Simulation summary

Formula; Symmetry; Method; Result
orthorhombic Pd₂Cu₃AuPt₂; Fmmm, no. 69; r2SCAN meta-GGA; average distance between Pd and its 12 nearest neighbours 2.721 angstrom
orthorhombic AlCuPtPd; Fmmm, no. 69; r2SCAN meta-GGA; average distance between Pd and its 12 nearest neighbours 2.702 angstrom
monoclinic Al₂Au₆PdNi₇; C2, no. 5; r2SCAN meta-GGA; "average distance between Pd and its 12 nearest neighbours 2.729 angstrom; average distance between Ni and its 12 nearest neighbours 2.688 angstrom"
orthorhombic Pd₂LiAu₄; Immm, no. 71; r2SCAN meta-GGA; average distance between Pd and its 12 nearest neighbours 2.841 angstrom